{"formula": "triclinic Li2PbNpBr8", "sg": "P-1, triclinic", "xc": "r²SCAN+U", "shortest Li–Br distance [Å]": 2.50, "shortest Np–Br distance [Å]": 2.74, "shortest Pb–Br distance [Å]": 2.99}
{"formula": "orthorhombic PdAu2Zn6", "sg": "Immm, orthorhombic", "xc": "r²SCAN", "Pd 4d electron count per atom (filled states)": 9.6, "EF-referenced center of mass of the occupied Pd 4d partial DOS [eV]": -3.15, "Au 5d electron count per atom (filled states)": 9.8, "EF-referenced center of mass of the occupied Au 5d partial DOS [eV]": -5.00, "Zn 3d electron count per atom (filled states)": 10, "EF-referenced center of mass of the occupied Zn 3d partial DOS [eV]": -7.47}
{"formula": "rhombohedral Pd20Sb7", "sg": "R-3, rhombohedral", "xc": "r²SCAN", "ratio of absorption cross-section to particle volume for a small sphere suspended in water at wavelengths of 400 to 700 nm [μm²/μm³]": 21, "ratio of absorption cross-section to particle volume for a small sphere suspended in water at wavelengths of 700 to 1350 nm [μm²/μm³]": 5.7}
{"formula": "monoclinic Cs4CuP2Cl12", "sg": "C2/m, monoclinic", "xc": "r²SCAN+rVV10", "theoretical band gap [eV]": 0.93}
{"formula": "orthorhombic Cs3KF4", "sg": "Cmmm, orthorhombic", "xc": "r²SCAN", "heat of formation [eV/atom]": -2.85}
{"formula": "triclinic Zr15VO32", "sg": "P1, triclinic", "xc": "r²SCAN+U", "shortest V–O distance [Å]": 1.75, "shortest Zr–O distance [Å]": 2.01}
{"formula": "monoclinic Rb2CeSc2Se6", "sg": "C2/m, monoclinic", "xc": "r²SCAN+rVV10", "C11 [GPa]": 71.1, "C12 [GPa]": 23.4, "C13 [GPa]": 17.1, "C22 [GPa]": 72.3, "C23 [GPa]": 18.3, "C33 [GPa]": 53.2}
{"formula": "V2W2Cr", "sg": "C2/m", "xc": "r²SCAN", "DOS at EF [per eV per atom]": 0.56}